{"compound": "Al₈N₂AsP₃Sb₂", "space_group": "C2, monoclinic", "method": "evGW0@PBEsol", "onset energy of strong light absorption (abs. coeff. 10/μm) [eV]": 2.558, "reflectance (589 nm) [%]": 30.04, "RI at 589 nm": 3.425, "optical extinction coefficient at a wavelength of 589 nm": 0.008, "RI at 193 nm": 1.789, "optical extinction coefficient at a wavelength of 193 nm": 2.582}
{"compound": "SnZnHf2O6", "space_group": "R3", "method": "DFT-HSE06", "onset energy of strong light absorption (abs. coeff. 10/μm) [eV]": 4.426, "reflectance (589 nm) [%]": 11.18, "RI at 589 nm": 2.005, "optical extinction coefficient at a wavelength of 589 nm": 0.000, "RI at 193 nm": 2.182, "optical extinction coefficient at a wavelength of 193 nm": 0.667}
{"compound": "Pb2SnTi3O9", "space_group": "Cmmm", "method": "DFT-HSE06", "onset energy of strong light absorption (abs. coeff. 10/μm) [eV]": 3.739, "reflectance (589 nm) [%]": 22.33, "RI at 589 nm": 2.792, "optical extinction coefficient at a wavelength of 589 nm": 0.000, "RI at 193 nm": 2.511, "optical extinction coefficient at a wavelength of 193 nm": 1.810}
{"compound": "SrBi₂O₆", "space_group": "P3̄1m, trigonal", "system": "+3% uniaxial deformation along [112̄0], cell otherwise fixed", "method": "DD-r2SCANH", "onset energy of strong light absorption (abs. coeff. 10/μm) [eV]": 3.870, "reflectance (589 nm) [%]": 11.38, "RI at 589 nm": 2.018, "optical extinction coefficient at a wavelength of 589 nm": 0.000, "RI at 193 nm": 2.030, "optical extinction coefficient at a wavelength of 193 nm": 0.451}
{"compound": "Ag2InGaGeO6", "space_group": "C2", "method": "DFT-r2SCAN", "onset energy of strong light absorption (abs. coeff. 10/μm) [eV]": 3.939, "reflectance (589 nm) [%]": 12.74, "RI at 589 nm": 2.110, "optical extinction coefficient at a wavelength of 589 nm": 0.003, "RI at 193 nm": 1.755, "optical extinction coefficient at a wavelength of 193 nm": 0.910}
{"compound": "B3 MgSe", "system": "+1.5% biaxial strain parallel to (001)", "method": "mBJ", "onset energy of strong light absorption (abs. coeff. 10/μm) [eV]": 5.005, "reflectance (589 nm) [%]": 12.13, "RI at 589 nm": 2.069, "optical extinction coefficient at a wavelength of 589 nm": 0.000, "RI at 193 nm": 2.844, "optical extinction coefficient at a wavelength of 193 nm": 1.890, "observed": "unstrained MgSe (phase not stated): refractive index 2.44 (at 589 nm)"}
{"compound": "SiH4", "space_group": "C2/c", "method": "r2SCAN+D3(BJ)", "onset energy of strong light absorption (abs. coeff. 10/μm) [eV]": 7.223, "reflectance (589 nm) [%]": 5.795, "RI at 589 nm": 1.634, "optical extinction coefficient at a wavelength of 589 nm": 0.000, "RI at 193 nm": 2.089, "optical extinction coefficient at a wavelength of 193 nm": 0.000}
{"compound": "AgCuZnSiSe₄", "space_group": "I4̄, tetragonal", "method": "r2SCAN+rVV10", "onset energy of strong light absorption (abs. coeff. 10/μm) [eV]": 2.133, "reflectance (589 nm) [%]": 27.00, "RI at 589 nm": 3.090, "optical extinction coefficient at a wavelength of 589 nm": 0.451, "RI at 193 nm": 2.308, "optical extinction coefficient at a wavelength of 193 nm": 1.782}